Compound  Case  Method  Remark  Result
clean (0001) facet of Ru  bis(2,4-dimethylpentadienyl)ruthenium adsorbed on a full inhibitor layer of (dimethylamino)trimethylsilane (bound by SiMe3(NMe2) → SiC5H14N* + ½ H2; 1.9 per nm²), less one molecule per cell,, in-plane cell area 1.57 nm²  transition-state theory on rev-vdW-DF2//r²SCAN+rVV10  not checked against measurements; the inhibitors move aside, over an unknown barrier; with estimated vibrations  Arrhenius activation energy of molecular desorption (250 °C) 1.86 eV; log10 of the rate constant of molecular desorption in s⁻¹ (150 °C) -2.5; log10 of the rate constant of molecular desorption in s⁻¹ (250 °C) 1.7; log10 of the rate constant of molecular desorption in s⁻¹ (350 °C) 4.6
non-crystalline Si3N4 with 4.3 surface NH2 and 4.3 surface NH per square nanometer  HfCl4 adsorbed on a full inhibitor layer of CF3COOH (bound by CF3COOH + NH2* → C2O2F3* + NH3; 3.4 per nm²), in-plane cell area 1.16 nm²  transition-state theory on r²SCAN+rVV10  not checked against measurements; one patch of a glass that a learned potential made; the slab has a lower form; with estimated vibrations  Arrhenius activation energy of molecular desorption (250 °C) 1.09 eV; log10 of the prefactor of molecular desorption in s⁻¹ (250 °C) 18.8; log10 of the rate constant of molecular desorption in s⁻¹ (150 °C) 5.8; log10 of the rate constant of molecular desorption in s⁻¹ (250 °C) 8.3; log10 of the rate constant of molecular desorption in s⁻¹ (350 °C) 10.0
clean (110) facet of W  tetrakis(dimethylamido)hafnium adsorbed on a full inhibitor layer of HCOOH (bound by HCOOH → CHO2* + ½ H2; 7.4 per nm²), less one molecule per cell,, in-plane cell area 1.48 nm²  transition-state theory on r²SCAN+rVV10  not checked against measurements; a better pose may have been missed; with estimated vibrations  Arrhenius activation energy of molecular desorption (250 °C) 0.83 eV; log10 of the prefactor of molecular desorption in s⁻¹ (250 °C) 19.1; log10 of the rate constant of molecular desorption in s⁻¹ (150 °C) 9.1; log10 of the rate constant of molecular desorption in s⁻¹ (250 °C) 11.1; log10 of the rate constant of molecular desorption in s⁻¹ (350 °C) 12.3
a-SiO2 with a surface OH coverage of 4.1 per nm²  TaCl5 adsorbed on a full inhibitor layer of (dimethylamino)trimethylsilane (bound by SiMe3(NMe2) + H* → SiC3H9* + C2H7N; 2.8 per nm²), less one molecule per cell,, in-plane cell area 1.45 nm²  transition-state theory on rev-vdW-DF2//r²SCAN+rVV10  not checked against measurements; one patch of a glass that a learned potential made; the slab has a lower form; with estimated vibrations  Arrhenius activation energy of molecular desorption (400 °C) 0.62 eV; log10 of the rate constant of molecular desorption in s⁻¹ (250 °C) 11.5; log10 of the rate constant of molecular desorption in s⁻¹ (400 °C) 12.9
a-HfO2 with a surface OH coverage of 6.7 per nm²  tetrakis(ethylmethylamido)hafnium adsorbed on a full inhibitor layer of butylphosphonic acid (bound by BuPO3H2 + OH* → PC4H10O3* + H2O; 3.3 per nm²), less one molecule per cell,, in-plane cell area 1.19 nm²  transition-state theory on optB88-vdW//r²SCAN+rVV10  not checked against measurements; one patch of a glass that a learned potential made; with estimated vibrations  Arrhenius activation energy of molecular desorption (250 °C) 1.70 eV; log10 of the rate constant of molecular desorption in s⁻¹ (150 °C) 0.1; log10 of the rate constant of molecular desorption in s⁻¹ (250 °C) 4.0; log10 of the rate constant of molecular desorption in s⁻¹ (350 °C) 6.7
a-Al2O3 with a surface OH coverage of 7.2 per nm²  MoO2Cl2 adsorbed on a full inhibitor layer of 1,3-diisopropylimidazol-2-ylidene (bound by IiPr → IiPr*; 0.9 per nm²), in-plane cell area 1.11 nm²  transition-state theory on ωB97M-V//r²SCAN+rVV10  not checked against measurements; one patch of a glass that a learned potential made; the slab has a lower form; with estimated vibrations  Arrhenius activation energy of molecular desorption (400 °C) 1.72 eV; log10 of the rate constant of molecular desorption in s⁻¹ (250 °C) 0.8; log10 of the rate constant of molecular desorption in s⁻¹ (400 °C) 4.5; log10 of the rate constant of molecular desorption in s⁻¹ (550 °C) 6.9
Si(100)-(2×1):H with one H per dimer atom  MoCl5 adsorbed, in-plane cell area 1.18 nm²  transition-state theory on optB88-vdW//r²SCAN+rVV10  not checked against measurements  Arrhenius activation energy of molecular desorption (250 °C) 0.79 eV; log10 of the rate constant of molecular desorption in s⁻¹ (150 °C) 7.1; log10 of the rate constant of molecular desorption in s⁻¹ (250 °C) 8.9; log10 of the rate constant of molecular desorption in s⁻¹ (350 °C) 10.1; log10 of the rate constant of molecular desorption in s⁻¹ (450 °C) 11.0
amorphous MoO3 with 4.1 OH per nm² (a model of molybdenum's native oxide)  HfCl4 adsorbed, 1.46 nm² cell  transition-state theory on HSE06-D3(BJ)//r²SCAN+rVV10  not checked against measurements; one patch of a glass that a learned potential made  Arrhenius activation energy of molecular desorption (250 °C) 0.97 eV; log10 of the rate constant of molecular desorption in s⁻¹ (150 °C) 5.7; log10 of the rate constant of molecular desorption in s⁻¹ (250 °C) 7.9; log10 of the rate constant of molecular desorption in s⁻¹ (350 °C) 9.4; log10 of the rate constant of molecular desorption in s⁻¹ (450 °C) 10.4